DFT results

We ran RPBE//r2SCAN+rVV10 on the reaction AlBr* + 2 F* → Al vacancy + AlF2Br(g) at a top Al atom (originally bonded to 3 F and 3 O) on surface-fluorinated α-Al2O3(0001), 10.2 F nm⁻² (restructured surface, 1.37 nm² supercell) (remark: not checked against measurements; the starting site has a lower form; the surface has many rebuilt forms, and lower ones may exist) and found that its desorption energy of the etch product is 2.70 eV.
We ran ωB97M-V//r2SCAN+rVV10 on the reaction Hf(hfac)3* + Cl* → Hf vacancy + HfCl(hfac)3(g) at a top Hf atom (originally bonded to 4 O and 3 Cl) on chlorinated (-111)-oriented slab of monoclinic HfO2 with 9.2 × 10¹⁴ chlorine atoms per cm² (lateral cell area of 1.31 nm²) (remark: not checked against measurements; a state may be metastable; crowded by its periodic images; includes the strain of a crowded layer; may include a rearrangement of the surface) and found that its desorption energy of the etch product is 2.10 eV.